formula  system  functional  remark  quadrupole coupling C_Q of ¹⁷O [MHz]  field-gradient asymmetry η
amorphous InGaZnO₄ (a-InGaZnO₄)  O atom (neighbours Zn at 1.94 Å (which has 4 O), Zn at 2.04 Å (4 O), In at 2.16 Å (5 O), In at 2.17 Å (6 O); 3.98 Å from the defect) at an O vacancy (charge 0; the missing O was bonded to 1 In, 1 Ga and 1 Zn; nearest metals Zn at 1.6 Å, Ga at 1.9 Å, In at 1.9 Å, Ga at 2.6 Å and Ga at 3.0 Å)  LAK on r2SCAN geometries  such values missed their lab check; a learned potential made the glass  -2.79  0.16